1. Fe2CoSi [Fm-3m]: r²SCAN (remark: doubtful) formation energy -0.14 eV/atom
2. CaAg2SiSSe3 [Cm]: GGA-PBEsol formation energy -0.69 eV/atom
3. PbZr [Cmcm]: GGA-PBEsol formation energy -0.16 eV/atom
4. TaCu3 [Fm-3m]: HSE06 formation energy 0.18 eV/atom
5. Au4SrSb2 [R-3m]: HSE06 (remark: doubtful: it includes the strain energy of another functional's geometry) formation energy -0.37 eV/atom
6. WNb2TaTe8 [P-6m2]: r2SCAN+rVV10 formation energy -0.37 eV/atom
7. HfNbCPb [P-3m1]: r²SCAN formation energy -0.58 eV/atom
8. Cu9Zn2Ge [P4/mmm]: WC formation energy -0.06 eV/atom
9. KMnBiCl6 [P312], spins ferromagnetic: GGA-PBEsol formation energy -1.28 eV/atom
10. SnAu2Cu2 [P3m1]: PET-MAD-S 1.6 (machine-learned potential) formation energy 0.00 eV/atom
11. MoTi3HfC5 [R3m]: MS2 (remark: doubtful: it includes the strain energy of another functional's geometry) formation energy -0.71 eV/atom
12. Pb7S3SeTe3 [R3m]: r²SCAN formation energy -0.59 eV/atom